First-principles data

Q: What does r²SCAN give for orthorhombic Li3Cl2At (Imm2) (biaxial ε_∥ = -1.2%, (001) plane)?
A: The longest Li–X distance (X = first-shell neighbor) is 2.415 Å and the ε_⊥ (normal to the (001) plane) is 2.188 %.